We ran r²SCAN+rVV10 on a surface W atom (bonded to 10 W, and to O and Mo of the adsorbate; 0.1 Å above the adsorbate-free surface's top heavy atom) beside the adsorbed product of the step MoO2Cl2 → MoOCl2* + O* on clean W(110) surface (at a coverage of 0.88/nm²) (remark: the product may have lower forms) and found that its shortest W–W bond is 2.73 Å, its upper end of the W–W bond-length range is 3.16 Å, its interatomic distance of the W-O bond (substrate to adsorbate) is 2.10 Å and its interatomic distance of the W-Mo bond (substrate to adsorbate) is 2.50 Å.